Simulation summary

DFT-r2SCAN run on β-MoB2, substitutional hafnium impurity at the molybdenum site, 1 of 8 replaced finished: cell parameter a = 3.022 angstrom, c = 21.14 angstrom, mean distance between the dopant and its 10 nearest neighbours = 2.394 angstrom, ΔV/V (per-atom volumes) = 1.907 %
DFT-HSE06 run on β-MoMgO4, substitutional selenium impurity at the oxygen site (site 1 of 5), 1 of 32 replaced finished: cell parameter a = 10.51 angstrom, length of lattice vector b = 9.478 angstrom, c = 7.127 angstrom, mean dopant–nearest-neighbour distance = 2.288 angstrom, ΔV/V (per-atom volumes) = 5.517 %
r²SCAN+D3(BJ) run on orthorhombic TiSe5 in Cmcm, substitutional tellurium impurity at the selenium site (3-fold site), 10% Te-doped finished: cell parameter a = 3.594 angstrom, length of lattice vector b = 13.64 angstrom, c = 12.14 angstrom, mean distance between the dopant and its 3 nearest neighbours = 2.705 angstrom, ΔV/V (per-atom volumes) = 2.558 %
DFT-r2SCAN run on Pt2PdSi4 in R-3m, Au substituting for Pt, 1 in 8 finished: cell parameter a = 3.871 angstrom, c = 25.96 angstrom, mean distance between the dopant and its 8 nearest neighbours = 2.572 angstrom, ΔV/V (per-atom volumes) = 0.806 %